Calculations on orthorhombic BeCdSSe (space group #31) with r2SCAN+D3(BJ)-ATM yield a CBM effective mass of 0.24 m_0.